| Formula | Symmetry | System | Method | Electron band mass [m₀] |
|---|---|---|---|---|
| SrAl$_2$ZrO$_6$ | R32, #155 | under 8 GPa pressure | DFT (PBE) | 1.43 |